| compound | symmetry | system | method | remark | result |
|---|---|---|---|---|---|
| Ir<sub>4</sub>Al | I4/m | (110) surface plane, 8.5 Å slab | DFT (LDA) | doubtful: it includes the strain energy of another functional's geometry | specific surface energy 3.47 J m-2 |
| YPd<sub>3</sub>Au<sub>4</sub> | C2/m | neutral interstitial yttrium (Y<sub>i</sub>), 32 atoms/cell | HISS | doubtful: a label or description may not fit the structure that was computed | DOS near E<sub>F</sub> (about ±0.4 eV) 0.272 states/eV per atom |
| BaSrTiRuO6 | F-43m | - | AM05 | - | V/N 12.2 Å³ per atom |
| Y<sub>6</sub>Au<sub>4</sub>AlGa | I4/mmm | - | PET-MAD-S 1.6 (machine-learned potential) | - | bulk modulus K 76 GPa |
| Hf<sub>6</sub>InAl | P4/mmm | neutral hafnium monovacancy (V<sub>Hf</sub>) (next to 8 Hf and 4 In), 32-atom supercell, referenced to the pure elements | DFT-r2SCAN | - | ΔE<sub>f</sub> 2.08 eV |
| HfZr<sub>3</sub>S<sub>6</sub>Se<sub>2</sub> | P2/m | lutetium substitutional on zirconium (Lu<sub>Zr</sub>) (site 3 of 3), site fraction 1/6 | r²SCAN+D3(BJ) | - | substitutional energy 0.33 eV |
| Sr<sub>2</sub>SiGeS<sub>6</sub> | Fm-3m | - | DFT-HSE06 | - | formation energy from the elements -0.83 eV atom⁻¹ |
| chromium | Pm-3n | substitutional palladium atom (Pd<sub>Cr</sub>) (12-fold site), site fraction 1/32 | mBEEF | - | DOS near E<sub>F</sub> (about ±0.4 eV) 0.772 states/eV per atom |
| LiIn<sub>2</sub>BiS<sub>2</sub> | I-4m2 | - | DFT (LDA) | - | DOS near E<sub>F</sub> (about ±0.4 eV) 0.142 states/eV per atom |
| Au | Fm-3m | As substituting for Au, 1 in 27 | DFT-HSE06 | - | substitutional energy 0.60 eV |
| Fe<sub>4</sub>CoB<sub>2</sub>Si | Fmmm | phosphorus substitutional on boron (P<sub>B</sub>), site fraction 1/8 | PET-OMat-S (machine-learned potential) | - | substitutional energy 0.13 eV |
| CdHg<sub>3</sub>S<sub>2</sub>Te<sub>2</sub> | R3m | (11-20) surface plane, 10.9 Å slab | DFT (LDA) | doubtful: it includes the strain energy of another functional's geometry | specific surface energy 0.23 J m-2 |
| OsCd2C6N6 | P-31m | neutral N vacancy, 30-atom cell | PBEsol+SOC | - | net μ<sub>spin</sub> per cell 1.004 μB; maximum site-projected spin moment 0.213 μB; maximum magnitude of the site-projected orbital moment 0.008 μB |
| CuPtSb | Cmce | (001) surface, 9.7 Å film | DFT (LDA) | - | DOS near E<sub>F</sub> (about ±0.2 eV) 0.492 states/eV per atom |
| Ni6SiS2 | I4mm | Ga substituting for Si, 1 in 4 | SCAN+rVV10 | - | DOS near E<sub>F</sub> (about ±0.4 eV) 0.600 states/eV per atom |
| magnesium germanide | P4/nmm | aluminum substitutional on magnesium (Al<sub>Mg</sub>) (12-fold site), site fraction 1/16 | DFT-r2SCAN | - | DOS near E<sub>F</sub> (about ±0.4 eV) 0.227 states/eV per atom |
| ScNi<sub>6</sub>Ge<sub>4</sub> | P-6m2 | gallium substitutional on germanium (Ga<sub>Ge</sub>) (9-fold site), site fraction 1/12 | HSE03 | - | DOS near E<sub>F</sub> (about ±0.4 eV) 0.382 states/eV per atom |
| BaSn2O3 | Pca21 | - | DFT-r2SCAN | - | unit-cell parameter a 9.653 angstrom; lattice constant b 8.748 angstrom; cell length c 5.798 angstrom |
| CoNi2Al4 | R-3m | (0001) surface, 19.4 Å film | r²SCAN+rVV10 | - | DOS near E<sub>F</sub> (about ±0.2 eV) 0.178 states/eV per atom |
| Zr<sub>3</sub>Ir<sub>2</sub>RhGa<sub>3</sub> | P-62m | (10-10) surface plane, 18.6 Å slab | r²SCAN+SOC | - | WF 4.14 eV |
| SbAs<sub>2</sub>Se<sub>6</sub> | C2/c | (110) surface plane, 15.8 Å slab | vdW-DF3-opt2 | - | WF 5.04 eV |
| CaLaCuGa | F-43m | (110) surface plane, 12.8 Å slab | DFT (LDA) | - | DOS near E<sub>F</sub> (about ±0.2 eV) 0.735 states/eV per atom |
| ZnInF<sub>5</sub> | C2/c | oxygen substitutional on fluorine (O<sub>F</sub>) (site 1 of 3), site fraction 1/20 | r²SCAN+D3(BJ)-ATM | doubtful | computed largest E<sub>g</sub> near the Fermi energy 2.191 eV |
| CaPtSi | P2<sub>1</sub>/c | (010) surface plane, 8.6 Å slab | DFT-PBEsol | - | WF 3.56 eV |
| keatite (silica) | P4<sub>3</sub>2<sub>1</sub>2 | arsenic substitutional on silicon (As<sub>Si</sub>) (site 1 of 2), site fraction 1/12 | N12 | - | substitutional energy 6.90 eV |
| Mg2Hf2Pt3 | R-3m | - | MACE-MPA-0 (machine-learned potential) | - | bulk modulus K 108 GPa |
| MoNiCu | P-6m2 | (11-20) surface plane, 6.1 Å slab | DFT-PBEsol | - | DOS near E<sub>F</sub> (about ±0.2 eV) 1.248 states/eV per atom |
| TaNi<sub>2</sub>Al<sub>3</sub> | P4/mmm | - | PBEsol+DMFT | - | largest long-lived d-shell local moment in the paramagnetic state 0.035 μB; largest equal-time local magnetic moment of any d shell 0.924 μB; quasiparticle mass renormalization 1.093 |
| Ti2Co3NiAl10 | Amm2 | - | MACE-MPA-0 (machine-learned potential) | - | formation energy from the elements -0.50 eV atom⁻¹ |
| lanthanum diarsenide | P2<sub>1</sub>/c | (001) surface plane, 20.3 Å slab | MS-B86bl | - | computed band-gap energy 0.29 eV |
| Y2Co4GaGe3 | C222 | Al substituting for Ge (4-fold site), 1 in 9 | DFT-r2SCAN | - | unit-cell parameter a 5.604 angstrom; lattice constant b 5.602 angstrom; cell length c 9.877 angstrom; average distance from the dopant site to its 4 nearest neighbors 2.407 angstrom; ΔV<sub>atom</sub>/V<sub>atom</sub> 0.156 % |
| BaIrGa2 | R-3m | (11-20) surface, 12.8 Å film | HISS | - | computed band-gap energy 0.00 eV |